DFT results

| formula | symmetry | case | method | result |
|---|---|---|---|---|
| NaBaBO3 | C2/m | - | DFT-r2SCAN | formation energy -2.74 eV per atom |
| RbF | Pm-3m | - | DFT-r2SCAN | vibrational free energy (50 K) 23 meV/atom; vibrational free energy (100 K) 17 meV/atom; vibrational free energy (200 K) -7 meV/atom; vibrational free energy (298 K) -44 meV/atom; vibrational free energy (600 K) -199 meV/atom; vibrational free energy (1000 K) -464 meV/atom |
| BaCaTi2N4 | P4mm | - | DFT-r2SCAN | energy above hull 49 meV/atom; cohesive energy 5.61 eV/atom; density 4.63 g/cm³ |
| Be5Te3Se2 | I-4m2, No. 119 | calculated at 300 K | DFT-r2SCAN | cubic forces at classical thermal displacements percent of harmonic 16; four phonon percent of heat carrying phonons scattering 6; tunnelling percent of conductivity 0.00 |
| ZnSeO4 | Cmcm | at 300 K | DFT-r2SCAN | frequency below which heat is carried (50%) 65 cm-1; frequency below which heat is carried (90%) 205 cm-1 |
| KNbSi2O7 | P4bm | - | DFT-r2SCAN | elastic constant (C11) 268 GPa; elastic constant (C12) 123 GPa; elastic constant (C13) 50.7 GPa; elastic constant (C33) 113 GPa; elastic constant (C44) 46.1 GPa; elastic constant (C66) 75.7 GPa |
| Mg2ZnF6 | P-3m1, No. 164 | calculated at 600 K | DFT-r2SCAN | frequency below which heat is carried in 100 nm grains (50%) 73 cm-1; frequency below which heat is carried in 100 nm grains (90%) 247 cm-1 |
| Y4N2S3 | C2/m | at 600 K | DFT-r2SCAN | lattice thermal conductivity within one 100 nm grain (a) 2.3 W/(m K); lattice thermal conductivity within one 100 nm grain (b) 4.9 W/(m K); lattice thermal conductivity within one 100 nm grain (c) 2.5 W/(m K) |